Simulation summary

- amorphous mixed oxide of indium, gallium and zinc in the atomic proportions 1:3:2, In atom (bonded to 6 O at 2.11 to 2.39 Å), sample 8, generated by quenching, no defect introduced: HSE06 on r2SCAN geometries (remark: such values missed their lab check, which had only other elements; a learned potential made the glass; the sign means little, as η is near 1) ¹¹⁵In nuclear quadrupole coupling constant (C_Q) 266 MHz
- amorphous InGaO_x (In/Ga = 1/2), O atom (bonded to 2 In and 2 Ga; 3.46 Å from the defect) at interstitial H (charge +1; as a hydroxyl; nearest metals Ga at 2.3 Å, Ga at 2.4 Å, In at 2.5 Å, Ga at 3.0 Å and In at 3.0 Å): r2SCAN (remark: not checked against measurements; a learned potential made the glass; without the cell's charged background, about 0.2 eV higher per unit of positive charge; with the core hole its sign may differ) O 1s binding energy shift in the initial-state approximation, relative to the O mean in the pristine film -0.03 eV, defect-induced initial-state shift in the O 1s binding energy of the same atom 0.28 eV
- orthorhombic molybdenum mononitride (space group No. 62), S bound to the Mo vacancy, S at Mo vacancy, 5 Mo and 4 N neighbours, host N displaced off lattice sites, vacancy formation included, S from H$_2$S releasing H$_2$, elemental Mo reference: r2SCAN+rVV10 on rescaled r2SCAN geometries (remark: not checked against measurements; the defect's cell may have distorted, which slightly raises its energy) solution energy without ZPE correction 3.88 eV, energy of dissolution (r2SCAN ZPVE included) 3.81 eV
- Ru(0001) with 1 ML of H in fcc sites, C atom (bonded to 3 H and C; one of 4 alike) of intact adsorbed SiH2(NEt2)2, 0.63 nm⁻² coverage: r2SCAN ΔSCF on r2SCAN+rVV10 geometries (remark: not checked against measurements; at best metastable, as a reacted form is lower) core-level C 1s binding-energy shift (relative to C bonded to 3 H and C in gaseous SiH2(NEt2)2, after adding the adsorbate-free surface's work function) -0.56 eV, initial-state part of the C 1s shift (relative to C bonded to 3 H and C in gaseous SiH2(NEt2)2, after adding the adsorbate-free surface's work function) 1.07 eV, final-state (screening) part of the C 1s shift (relative to C bonded to 3 H and C in gaseous SiH2(NEt2)2, after adding the adsorbate-free surface's work function) -1.63 eV
- rhombohedral Bi$_3$SbTe$_6$ (space group No. 166), As$_{Te}$, at the 6c lattice site of an ordered alloy, surrounded by 3 bismuth atoms averaging 3.07 Å from the site: r2SCAN+rVV10 with HSE06 band edges + a hydrogenic model with r2SCAN's band mass (remark: spin-orbit coupling matters here, and is left out; this method missed its lab check) ε(0/−) − E$_v$ 0.00 eV, E$_c$ − ε(0/−) 0.70 eV
- α-Al2O3 (space group R-3c), interstitial Ir, charge -2, spin 1/2, about C1 symmetry, nucleus: Al with 4 O at 1.78 to 1.92 Å and 1 Ir at 2.21 Å, 2.21 Å from the atom with the most spin: PBEsol on HSE06 geometries (remark: a lower, rearranged state exists; the isotropic part lacks core polarization) ²⁷Al isotropic hyperfine coupling constant -7.63 MHz, b(²⁷Al) = (A$_∥$ − A$_{iso}$)/2 0.78 MHz
- vanadium solute at the Σ5 (310)[001] coincidence-site-lattice symmetric tilt boundary in bcc molybdenum, solute swapped for a Mo atom 1.2 Å from the plane of the boundary, one per 0.78 nm² of boundary area: r2SCAN (remark: this method missed its lab check) energy of the segregated solute minus that of the solute on a substitutional site in bulk Mo 0.06 eV
- Hf–O bond cleavage in Hf(OH)$_3$-OHf(OH)$_3$ (a cluster model of HfO$_2$) by HF in aqueous solution, pathway with the entering group first bound to the metal, at 1 M etchant with 4 more explicit waters: r2SCAN-D4/SMD//B3LYP-D4 (remark: this method missed its lab check; includes the metal's uptake of water; the metal may hold too few waters; forms with a further bridge, which can be much lower, were left out) relative Gibbs energy of the pre-reactive complex (25 °C, separated reactants as zero) -113.9 kJ mol⁻¹, Gibbs free energy of the first transition state (Hf-F bond formation) relative to the separated reactants at 25 °C -79.3 kJ mol⁻¹, free-energy difference at 25 °C (first intermediate, with the bond intact and a non-water entering group attached to the metal, minus separated reactants) -152.0 kJ mol⁻¹, ΔG(separated reactants → TS2) at 25 °C with 2 H transfers in TS2 -109.1 kJ mol⁻¹, free energy of intermediate 2, with the bond unbroken and a new non-aqua ligand on the metal centre, relative to the isolated reactants at 25 °C -107.4 kJ mol⁻¹, Gibbs free energy of TS3 (Hf-O bond cleavage) relative to the separated reactants at 25 °C -104.0 kJ mol⁻¹
- amorphous ZrO$_2$ on an amorphous Al$_2$O$_3$ substrate, O atom (bonded to 1 Al at 1.82 Å and 2 Zr at 2.08 to 2.13 Å; 2.5 Å from the defect's centre; at the interface) at an O vacancy (charge 0; 1.8 Å into the amorphous ZrO2 from the interface) in a stack: PBEsol ΔSCF on HSE06 geometries (remark: atoms' shifts narrowly missed their lab check; one small model of the interface) O 1s core-level shift relative to the same atom in the defect-free structure 0.14 eV, initial-state component of the O 1s CLS vs. the same atom in the defect-free cell 0.35 eV, contribution of final-state screening to the oxygen 1s XPS shift compared with the same atom without the defect -0.21 eV
- bare W(110) surface, reaction ZnEt* → Zn* + Et* (further dissociation; following ZnEt2 → ZnEt* + Et*; the grafted Zn is bonded to three W of the surface), 1.13 nm² surface cell: rev-vdW-DF2//r2SCAN+rVV10 (remark: not checked against measurements; the saddle may be that of another motion) activation energy 0.35 eV, reverse reaction barrier 0.38 eV
- a-SiO$_2$ between two TaN(001) contacts (4.0 extra O/nm²), Ta atom (bonded to 2 O at 1.93 to 2.30 Å and 4 N at 2.13 to 2.31 Å; bonded to the added O; in the electrode's outer plane) at O on N's site (in the electrode's outer plane) in a stack: PBEsol ΔSCF on r2SCAN geometries (remark: atoms' shifts narrowly missed their lab check; one small model of the interface) Ta 4f core-level shift relative to the same atom in the defect-free structure -0.21 eV, initial-state component of the Ta 4f CLS vs. the same atom in the defect-free cell -0.20 eV, contribution of final-state screening to the tantalum 4f XPS shift compared with the same atom without the defect -0.01 eV
- bare hexagonal La$_2$O$_3$(0001), ordered monolayer of the sulfonic acid C12H26O3S (R-SO3H → RSO3* + H*, R = dodecyl, H* on a surface anion), 2-molecule cell, 3.74 molecules/nm²: rev-vdW-DF2 (remark: this kind of calculation missed its lab check; such changes were mostly too negative; includes a rearrangement of the surface) coating-induced vacuum level shift without band bending -1.12 eV
- Ni(100) (FM state) with H on one Ni site 3.4 Å deep, H at the side of the vacancy, vacancy formation included: r2SCAN+rVV10 on rescaled rev-vdW-DF2 geometries (remark: the same calculation in rev-vdW-DF2 missed its lab check on pure metals) defect formation energy of substitutional H at Ni site, referenced to gaseous ½ H$_2$ and ferromagnetic elemental Ni 1.46 eV, E$_{segr}$ from a like site at 5.2 Å depth to this site (negative if exothermic) 0.06 eV
- 6-layer stack of BN in Ab Bc Ab Ca Ab Bc stacking, sites labeled bottom to top, uppercase for anions and lowercase for cations: r2SCAN+rVV10 (remark: not checked against measurements) layer-resolved VBM weight (layer 6, numbered bottom to top) 0.00 %, M-valley conduction band edge E$_c$ relative to the vacuum level on the upper side -1.111 eV, fraction of the CBM probability density in layer 1 from the bottom 5 %, fraction of the CBM probability density in layer 2 from the bottom 34 %, fraction of the CBM probability density in layer 3 from the bottom 23 %, fraction of the CBM probability density in layer 4 from the bottom 18 %
- single Pt atom adsorbed on Mg(0001): transition-state theory on PBEsol (remark: the same calculation in r2SCAN+rVV10 missed its lab check on barriers; the adatom is metastable, as it's lower once it enters or rearranges the surface; the prefactor is assumed, and may be tenfold off) exchange frequency per pathway with a surface atom at 25 °C 6.8e+09 s⁻¹, exchange frequency per pathway with a surface atom at 100 °C 3.4e+10 s⁻¹, exchange frequency per pathway with a surface atom at 250 °C 2.2e+11 s⁻¹, exchange frequency per pathway with a surface atom at 400 °C 6.9e+11 s⁻¹
- amorphous InGaZnO$_4$ quenched at 3 K/ps, O atom (neighbours Zn at 2.13 Å (which has 4 O), In at 2.16 Å (5 O), In at 2.16 Å (4 O), In at 2.28 Å (5 O); 2.83 Å from the defect) at an O vacancy (charge +2; the missing O was bonded to 3 In; nearest metals In at 2.2 Å, In at 2.3 Å, In at 2.4 Å, Zn at 2.8 Å and Ga at 3.4 Å), broadened by 1 eV, energy scale aligned to the experimental peak of ZnO: LAK with a full core hole on r2SCAN geometries (remark: not checked against measurements; a learned potential made the glass; includes a lasting rearrangement of the glass) X-ray absorption cross-section σ at O K-edge peak 1 of 2 1.06 Mb, σ$_{abs}$ at O K-edge peak 2 of 2 0.89 Mb